Calculated properties

Formula; Symmetry; Case; Functional; Work function [eV]
BaW2O6; Cmcm; (100) surface plane; DFT (r2SCAN); 3.54